With MS-B86bl, we obtain for Bi$_2$PbZn (P4/mmm) (remark: doubtful: it includes the strain energy of another functional's geometry) a formation energy from the elements of 0.15 eV/atom.

With hybrid DFT (HSE06), we obtain for FeGe$_2$La$_2$Ru (P$\bar{4}$m2) ((1,1) superlattice) an incompressibility of 67 GPa.

Calculations on a freestanding sheet of GeP (untwisted bilayer, P over a subsurface P site of the other layer) with r2SCAN+D3(BJ) yield an E$_{vac}$ − E$_{VBM}$ of 5.32 eV.

With DFT (r2SCAN), we obtain for Al$_2$CLu$_6$O (P4/mmm) ((1,1) superlattice) a density of states within about 0.4 eV of the Fermi energy of 0.450 states/eV per atom.

Calculations on Cd$_2$CoCu$_3$Mg$_2$ (P4mm) ((1,1) superlattice) with DFT (LDA) yield a density of states within about 0.4 eV of the Fermi energy of 0.501 states/eV per atom, a spin polarisation in the vicinity of the Fermi level of -20.38 %, a modulus of rigidity (Hill average) of 36.27 GPa, a modulus of elasticity (Hill average) of 97.94 GPa, an ω$_{max}$(Γ) of the simulation cell of 310.0 1/cm and a highest spin moment of any atom of 0.635 μB.

With hybrid DFT (HSE06), we obtain for Na$_2$Se$_2$Sr (P$\bar{3}$m1) a volume of 27.8 Å³/atom.

With PBEsol+DMFT, we obtain for B$_4$NbW (R3m) ((1,1) superlattice) a computed E$_{gap}$ of 0.00 eV.

With PBEsol+DMFT, we obtain for Mo$_2$Se$_4$Te$_4$TiV (P3m1) ((2,2) superlattice) a largest paramagnetic-state d-shell local moment at long times of 0.762 μB, an instantaneous d-shell moment (maximum over sites) of 1.985 μB and a mass enhancement m*/m of 1.586.